Simulation summary

Compound	Case	Theory	Calculated Kane energy of the transition across the least direct gap [eV]
zircon-type VLuO4	gap: HSE06, wavelength: 589, thickness: 500	r²SCAN	0.00